EAM (force field) run on cubic AlCu [Pm-3m, #221], (001) biaxial strain, ε = +0.8% finished: energy relative to the unstrained cell = 2.421 meV/atom, mean in-plane stress, positive in tension = 4.269 GPa
LDA run on tetragonal ordered Sn0.25Si0.75 [P-4m2, #115], ε = +3% along [100], all other strain components zero finished: energy relative to the unstrained cell = 9.128 meV/atom, uniaxial stress, positive in tension = 4.135 GPa
MACE-MPA-0 (machine-learned potential) run on rhombohedral AlO3Ti [R-3, #148], (0001) biaxial strain, ε = +1% finished: energy relative to the unstrained cell = 2.314 meV/atom, mean in-plane stress, positive in tension = 3.756 GPa
r²SCAN run on orthorhombic Al2GaP3 [Imm2, #44], (001) biaxial strain, ε = +2% finished: energy relative to the unstrained cell = 7.004 meV/atom, mean in-plane stress, positive in tension = 2.717 GPa
PET-MAD-S 1.6 (machine-learned potential) run on rhombohedral AsB2Sb [R3m, #160], ε_[1-100] = -1.5%, uniaxial finished: energy relative to the unstrained cell = 2.908 meV/atom, uniaxial stress, positive in tension = -3.748 GPa
PET-OMAD-S (machine-learned potential) run on NaLuO2 [P63/mmc], +2% uniaxial strain along [1-100], other dimensions held finished: energy relative to the unstrained cell = 4.375 meV/atom, uniaxial stress, positive in tension = 5.228 GPa
PET-MAD-S 1.6+D3(BJ) (machine-learned potential) run on BeCdSe2 [P-4m2], -0.5% biaxial strain in the (001) plane finished: energy relative to the unstrained cell = 0.271 meV/atom, mean in-plane stress, positive in tension = -0.400 GPa
PBEsol run on hexagonal CoGeV [P6_3/mmc, #194], (0001) biaxial strain, ε = -1.6% finished: energy relative to the unstrained cell = 8.907 meV/atom, mean in-plane stress, positive in tension = -7.309 GPa
GFN1-xTB (tight binding) run on trigonal CGeSn6 [P3m1, #156], (0001) biaxial strain, ε = +2.4% finished: energy relative to the unstrained cell = 7.998 meV/atom, mean in-plane stress, positive in tension = 2.088 GPa
PET-OMAD-S (machine-learned potential) run on Ga2AlP2As [Cm], +0.8% uniaxial strain along [100] finished: energy relative to the unstrained cell = 0.450 meV/atom, uniaxial stress, positive in tension = 0.872 GPa
PET-MAD-S 1.6+D3(BJ) (machine-learned potential) run on monoclinic Al4As4GaInP2 [Cm, #8], (100) biaxial strain, ε = +1% finished: energy relative to the unstrained cell = 2.178 meV/atom, mean in-plane stress, positive in tension = 1.522 GPa
rVV10 run on rhombohedral S2Se4Zr3 [R3, #146], ε_[0001] = -1%, uniaxial finished: energy relative to the unstrained cell = 0.335 meV/atom, uniaxial stress, positive in tension = -0.436 GPa
PBEsol run on wurtzite ZnO [P63mc], -1.5% biaxial strain in the (10-10) plane finished: energy relative to the unstrained cell = 3.006 meV/atom, mean in-plane stress, positive in tension = -2.701 GPa
r²SCAN run on trigonal Al2GaIn3N6 [P3m1, #156], (0001) biaxial strain, ε = +2.4% finished: energy relative to the unstrained cell = 14.42 meV/atom, mean in-plane stress, positive in tension = 7.079 GPa
r²SCAN run on tetragonal Mg2PbSb4Si [I-4, #82], (001) biaxial strain, ε = -1.6% finished: energy relative to the unstrained cell = 2.800 meV/atom, mean in-plane stress, positive in tension = -0.858 GPa
r2SCAN+rVV10 run on CsCl-type InRh, (001) biaxial strain, ε = -3% (remark: doubtful) finished: energy relative to the unstrained cell = -0.593 meV/atom
PBEsol run on CdAs2 [I4122], -1.5% uniaxial strain along [110] finished: energy relative to the unstrained cell = 1.077 meV/atom, uniaxial stress, positive in tension = -0.936 GPa
SevenNet-0+D3(BJ) (machine-learned potential) run on orthorhombic manganese telluride [Cmc2_1, #36], (100) biaxial strain, ε = -1.2% (remark: doubtful) finished: energy relative to the unstrained cell = 1.296 meV/atom, mean in-plane stress, positive in tension = -0.535 GPa
r2SCAN+D3(BJ) run on MgSnO2 [I4mm], +1% biaxial strain in the (100) plane finished: energy relative to the unstrained cell = 0.584 meV/atom, mean in-plane stress, positive in tension = 0.551 GPa
r²SCAN run on orthorhombic BeTe2Zn [Pmn2_1, #31], ε_[001] = -1.2%, uniaxial finished: energy relative to the unstrained cell = 0.677 meV/atom, uniaxial stress, positive in tension = -0.703 GPa
r²SCAN run on tetragonal BaFScSi [P4/nmm, #129], +1.5% (100) biaxial strain, out-of-plane dimension fixed finished: energy relative to the unstrained cell = 3.553 meV/atom, mean in-plane stress, positive in tension = 1.460 GPa
PBEsol run on tetragonal ordered BeSn0.5Ge0.5P2 [I-4, #82], (001) biaxial strain, ε = -0.5% finished: energy relative to the unstrained cell = 0.442 meV/atom, mean in-plane stress, positive in tension = -0.775 GPa
r²SCAN run on tetragonal FrInO2 [I-42d, #122], ε_[100] = -2%, uniaxial finished: energy relative to the unstrained cell = 1.666 meV/atom, uniaxial stress, positive in tension = -1.156 GPa
rVV10 run on rhombohedral ordered Sb2S1.5Se0.5Te [R3m, #160], [11-20], [1-100] shear strain component = +1.8% finished: energy relative to the unstrained cell = 0.732 meV/atom, shear stress = 0.460 GPa